[r²SCAN+rVV10 shifted to the HSE06 gap] C9H11Br2NO5 [P-1]: direct absorption onset at α = 1 μm⁻¹ = 4.34 eV, theoretical absorption onset energy minus bandgap = 0.10 eV, direct absorption onset at α = 10 μm⁻¹ = 6.06 eV, direct optical absorption coefficient α at λ = 589 nm = 0.00 per μm, ideal solar cell efficiency for a 0.5 μm thick absorber with direct absorption only = 0.0 %
[r²SCAN shifted to the HSE06 gap] ordered Ba0.5Sr0.5Ga2O4 [P-31m]: direct absorption onset at α = 1 μm⁻¹ = 4.66 eV, theoretical absorption onset energy minus bandgap = 0.07 eV, direct absorption onset at α = 10 μm⁻¹ = 5.60 eV, direct optical absorption coefficient α at λ = 589 nm = 0.00 per μm, ideal solar cell efficiency for a 0.5 μm thick absorber with direct absorption only = 0.0 %
[r²SCAN+rVV10 shifted to the HSE06 gap] Ca2P2Se6 [R-3]: direct absorption onset at α = 1 μm⁻¹ = 3.39 eV, theoretical absorption onset energy minus bandgap = 0.13 eV, direct absorption onset at α = 10 μm⁻¹ = 3.82 eV, direct optical absorption coefficient α at λ = 589 nm = 0.00 per μm, ideal solar cell efficiency for a 0.5 μm thick absorber with direct absorption only = 1.9 %
[r²SCAN shifted to the HSE06 gap] KPdHfF7 [Pnna]: direct absorption onset at α = 1 μm⁻¹ = 4.10 eV, theoretical absorption onset energy minus bandgap = 0.02 eV, direct absorption onset at α = 10 μm⁻¹ = 4.31 eV, direct optical absorption coefficient α at λ = 589 nm = 0.00 per μm, ideal solar cell efficiency for a 0.5 μm thick absorber with direct absorption only = 0.0 %
[r²SCAN+rVV10 shifted to the HSE06 gap] Cu(C2SO4F3)2·4H2O [P-1]: direct absorption onset at α = 1 μm⁻¹ = 6.18 eV, theoretical absorption onset energy minus bandgap = 1.55 eV, direct absorption onset at α = 10 μm⁻¹ = 6.24 eV, direct optical absorption coefficient α at λ = 589 nm = 0.00 per μm, ideal solar cell efficiency for a 0.5 μm thick absorber with direct absorption only = 0.0 %
[r²SCAN+rVV10 shifted to the HSE06 gap] CsYGeBr6 [P312]: direct absorption onset at α = 1 μm⁻¹ = 4.45 eV, theoretical absorption onset energy minus bandgap = 0.02 eV, direct absorption onset at α = 10 μm⁻¹ = 4.49 eV, direct optical absorption coefficient α at λ = 589 nm = 0.00 per μm, ideal solar cell efficiency for a 0.5 μm thick absorber with direct absorption only = 0.0 %
[r²SCAN shifted to the HSE06 gap] GaPaV2O8 [Cmmm]: direct absorption onset at α = 1 μm⁻¹ = 3.21 eV, theoretical absorption onset energy minus bandgap = 0.22 eV, direct absorption onset at α = 10 μm⁻¹ = 3.27 eV, direct optical absorption coefficient α at λ = 589 nm = 0.00 per μm, ideal solar cell efficiency for a 0.5 μm thick absorber with direct absorption only = 2.6 %
[r²SCAN shifted to the HSE06 gap] Br3 O10 Te2 Y5 [C2/m]: direct absorption onset at α = 1 μm⁻¹ = 4.59 eV, theoretical absorption onset energy minus bandgap = 0.03 eV, direct absorption onset at α = 10 μm⁻¹ = 4.64 eV, direct optical absorption coefficient α at λ = 589 nm = 0.00 per μm, ideal solar cell efficiency for a 0.5 μm thick absorber with direct absorption only = 0.0 %
[r²SCAN+U shifted to the HSE06 gap] TlBe2WF8 [R-3]: direct absorption onset at α = 1 μm⁻¹ = 4.92 eV, theoretical absorption onset energy minus bandgap = 1.37 eV, direct absorption onset at α = 10 μm⁻¹ = 6.13 eV, direct optical absorption coefficient α at λ = 589 nm = 0.00 per μm, ideal solar cell efficiency for a 0.5 μm thick absorber with direct absorption only = 0.0 %
[r²SCAN shifted to the HSE06 gap] CaH4C4O6 [C2221]: direct absorption onset at α = 1 μm⁻¹ = 6.65 eV, theoretical absorption onset energy minus bandgap = 0.10 eV, direct absorption onset at α = 10 μm⁻¹ = 6.78 eV, direct optical absorption coefficient α at λ = 589 nm = 0.00 per μm, ideal solar cell efficiency for a 0.5 μm thick absorber with direct absorption only = 0.0 %
[r²SCAN shifted to the HSE06 gap] Ba3Y2MoO9 [Immm]: direct absorption onset at α = 1 μm⁻¹ = 2.92 eV, theoretical absorption onset energy minus bandgap = 0.15 eV, direct absorption onset at α = 10 μm⁻¹ = 4.08 eV, direct optical absorption coefficient α at λ = 589 nm = 0.00 per μm, ideal solar cell efficiency for a 0.5 μm thick absorber with direct absorption only = 3.9 %
[r²SCAN+rVV10 shifted to the HSE06 gap] C18H6Mn3O12 [P21/c]: direct absorption onset at α = 1 μm⁻¹ = 3.13 eV, theoretical absorption onset energy minus bandgap = 0.04 eV, direct absorption onset at α = 10 μm⁻¹ = 4.66 eV, direct optical absorption coefficient α at λ = 589 nm = 0.00 per μm, ideal solar cell efficiency for a 0.5 μm thick absorber with direct absorption only = 1.6 %
[r²SCAN+rVV10 shifted to the HSE06 gap] C30H40CoN6 [P-1]: direct absorption onset at α = 1 μm⁻¹ = 4.70 eV, theoretical absorption onset energy minus bandgap = 0.94 eV, direct absorption onset at α = 10 μm⁻¹ = 4.75 eV, direct optical absorption coefficient α at λ = 589 nm = 0.00 per μm, ideal solar cell efficiency for a 0.5 μm thick absorber with direct absorption only = 0.0 %
[r²SCAN+rVV10 shifted to the HSE06 gap] Br6 In3 Y1 [P2_1/c]: direct absorption onset at α = 1 μm⁻¹ = 3.56 eV, theoretical absorption onset energy minus bandgap = 0.17 eV, direct absorption onset at α = 10 μm⁻¹ = 3.65 eV, direct optical absorption coefficient α at λ = 589 nm = 0.00 per μm, ideal solar cell efficiency for a 0.5 μm thick absorber with direct absorption only = 1.0 %
[r²SCAN shifted to the HSE06 gap] Na3NbO4 [C2/m]: direct absorption onset at α = 1 μm⁻¹ = 5.71 eV, theoretical absorption onset energy minus bandgap = 0.09 eV, direct absorption onset at α = 10 μm⁻¹ = 5.82 eV, direct optical absorption coefficient α at λ = 589 nm = 0.00 per μm, ideal solar cell efficiency for a 0.5 μm thick absorber with direct absorption only = 0.0 %
[r²SCAN shifted to the HSE06 gap] ordered K0.5Na0.5VO3 [C2/c]: direct absorption onset at α = 1 μm⁻¹ = 4.87 eV, theoretical absorption onset energy minus bandgap = 0.01 eV, direct absorption onset at α = 10 μm⁻¹ = 4.95 eV, direct optical absorption coefficient α at λ = 589 nm = 0.00 per μm, ideal solar cell efficiency for a 0.5 μm thick absorber with direct absorption only = 0.0 %
[r²SCAN shifted to the HSE06 gap] Cu1 F9 K3 Zn2 [C2/m]: direct absorption onset at α = 1 μm⁻¹ = 4.79 eV, theoretical absorption onset energy minus bandgap = 0.78 eV, direct absorption onset at α = 10 μm⁻¹ = 5.63 eV, direct optical absorption coefficient α at λ = 589 nm = 0.00 per μm, ideal solar cell efficiency for a 0.5 μm thick absorber with direct absorption only = 0.0 %
[r²SCAN+rVV10 shifted to the HSE06 gap] C13H12O2S2 [P-1]: direct absorption onset at α = 1 μm⁻¹ = 4.39 eV, theoretical absorption onset energy minus bandgap = 0.06 eV, direct absorption onset at α = 10 μm⁻¹ = 4.46 eV, direct optical absorption coefficient α at λ = 589 nm = 0.00 per μm, ideal solar cell efficiency for a 0.5 μm thick absorber with direct absorption only = 0.0 %
[r²SCAN+rVV10 shifted to the HSE06 gap] Ce1 K4 S8 Y3 [R-3m]: direct absorption onset at α = 1 μm⁻¹ = 3.16 eV, theoretical absorption onset energy minus bandgap = 0.32 eV, direct absorption onset at α = 10 μm⁻¹ = 5.51 eV, direct optical absorption coefficient α at λ = 589 nm = 0.00 per μm, ideal solar cell efficiency for a 0.5 μm thick absorber with direct absorption only = 2.7 %
[r²SCAN shifted to the HSE06 gap] ZnTe2O5 [Pbcn]: direct absorption onset at α = 1 μm⁻¹ = 3.81 eV, theoretical absorption onset energy minus bandgap = 0.47 eV, direct absorption onset at α = 10 μm⁻¹ = 4.12 eV, direct optical absorption coefficient α at λ = 589 nm = 0.00 per μm, ideal solar cell efficiency for a 0.5 μm thick absorber with direct absorption only = 0.6 %
[r²SCAN shifted to the HSE06 gap] Li2SnF6 [P-31m]: direct absorption onset at α = 1 μm⁻¹ = 7.88 eV, theoretical absorption onset energy minus bandgap = 0.04 eV, direct absorption onset at α = 10 μm⁻¹ = 8.17 eV, direct optical absorption coefficient α at λ = 589 nm = 0.00 per μm, ideal solar cell efficiency for a 0.5 μm thick absorber with direct absorption only = 0.0 %
[r²SCAN+rVV10 shifted to the HSE06 gap] Br2 K5 O4 Sb1 [Amm2]: direct absorption onset at α = 1 μm⁻¹ = 4.27 eV, theoretical absorption onset energy minus bandgap = 0.63 eV, direct absorption onset at α = 10 μm⁻¹ = 5.15 eV, direct optical absorption coefficient α at λ = 589 nm = 0.00 per μm, ideal solar cell efficiency for a 0.5 μm thick absorber with direct absorption only = 0.1 %
[r²SCAN shifted to the HSE06 gap] Cd1 F6 K2 Li2 [C2/m]: direct absorption onset at α = 1 μm⁻¹ = 7.66 eV, theoretical absorption onset energy minus bandgap = 0.67 eV, direct absorption onset at α = 10 μm⁻¹ = 8.18 eV, direct optical absorption coefficient α at λ = 589 nm = 0.00 per μm, ideal solar cell efficiency for a 0.5 μm thick absorber with direct absorption only = 0.0 %
[r²SCAN shifted to the HSE06 gap] calcium magnesium metasilicate [C2/c]: direct absorption onset at α = 1 μm⁻¹ = 7.05 eV, theoretical absorption onset energy minus bandgap = 0.68 eV, direct absorption onset at α = 10 μm⁻¹ = 8.22 eV, direct optical absorption coefficient α at λ = 589 nm = 0.00 per μm, ideal solar cell efficiency for a 0.5 μm thick absorber with direct absorption only = 0.0 %